Simulation summary

Compound	Case	Method	Remark	Result
a-SiO2 with a surface OH coverage of 4.1 per nm²	reaction O-H* + Al(iBu)3 → O-Al(iBu)2* + isobutane (Al(iBu)3 = triisobutylaluminium) at a full inhibitor layer of (dimethylamino)trimethylsilane (bound by SiMe3(NMe2) + H* → SiC3H9* + C2H7N; 2.8 per nm²), less one molecule per cell,, 1.45 nm² supercell	r²SCAN+rVV10	not checked against measurements; one patch of a glass that a learned potential made; the slab has a lower form	ETS relative to the separated reactants -0.42 eV; ΔE‡ (from the adsorbed state) 0.66 eV; inhibitor-induced shift in transition-state energy (inhibited minus uninhibited surface, each at its best site) 0.70 eV; ΔE, separated reactants → adsorbed products -2.84 eV; overall energy change of reaction from isolated reactants to isolated products -2.45 eV
amorphous HfO2 slab with a surface OH density of 6.7 nm⁻² after a single ligand exchange between (NtBu)2(NMe2)2Mo and O-H* giving O-Mo(NtBu)2(NMe2)* and Me2NH	reaction Mo(NtBu)2(NMe2)* + H2 → MoH(NtBu)2* + HNMe2, 2.39 nm² supercell	r²SCAN+rVV10	one patch of a glass that a learned potential made	partial charge of the reacting Mo atom at the transition state from Bader analysis 2.26 e; partial charge of the reacting N atom at the transition state from Bader analysis -1.16 e
tungsten (110) surface with an ordered (2×1) oxygen adlayer in three-fold hollows at half-monolayer coverage	HfCl4 adsorbed on a full inhibitor layer of (dimethylamino)trimethylsilane (bound by SiMe3(NMe2) → SiC3H9* + C2H6N*; 1.2 per nm²), less one molecule per cell,, 1.70 nm² supercell	rev-vdW-DF2//r²SCAN+rVV10	not checked against measurements	molecular adsorption energy, E(surface + molecule) − E(surface) − E(molecule) -1.84 eV
clean TiN(100) surface	dicobalt hexacarbonyl tert-butylacetylene adsorbed, 1.16 nm² supercell	r²SCAN+rVV10	the adsorbed molecule has a nearly broken bond	change in the surface-normal dipole moment per cell on adsorption, positive if its positive end is on the vacuum side -0.61 e Å; ΔΦ 0.89 eV; ZPE correction to the adsorption energy -0.02 eV
bare Cu(111) surface	reaction CH3O3S* → CH3O2S* + O* at a full inhibitor layer of methanesulfonic acid (bound by MeSO3H → CH3SO3* + ½ H2; 5.4 per nm²), 1.48 nm² supercell	transition-state theory on rev-vdW-DF2//r²SCAN+rVV10	r2SCAN+rVV10 missed its lab check on layers' densities and losses; faster ways of decomposing weren't searched; other bonds change too; the initial surface has a lower form; the product can fall back, so it assumes a further step that takes 1 s; the products may lie far above their lowest places; with estimated vibrations	log10 of the net turnover frequency in s⁻¹ at 150 °C, neglecting competing reactions -7.4; log10 of the net turnover frequency in s⁻¹ at 250 °C, neglecting competing reactions -6.0; log10 of the net turnover frequency in s⁻¹ at 350 °C, neglecting competing reactions -5.0; log10 of the net turnover frequency in s⁻¹ at 450 °C, neglecting competing reactions -4.4
bare Ru(0001)	H2O adsorbed on a full inhibitor layer of butanoic acid (bound by nPrCOOH → C4H7O2* + ½ H2; 6.3 per nm²), 1.57 nm² cell	r²SCAN+rVV10	includes a rearrangement of the surface	change in the surface-normal dipole moment per cell on adsorption, positive if its positive end is on the vacuum side 0.12 e Å; ΔΦ -0.14 eV; ZPE correction to the adsorption energy 0.13 eV; harmonic-limit adsorption entropy at 250 °C, 1 bar -168 J/(mol K)
β-Si3N4(0001) with 6.0 OH and 6.0 NH per nm², carrying the product of O-H* + Mo(C6H6)2 → O-Mo(C6H6)(C6H6·H)*	H2 adsorbed, 1.50 nm² supercell	r²SCAN+rVV10	the slab has a lower form	change in the surface-normal dipole moment per cell on adsorption, positive if its positive end is on the vacuum side 0.00 e Å; ZPE correction to the adsorption energy 0.06 eV; harmonic-limit adsorption entropy at 250 °C, 1 bar -73 J/(mol K)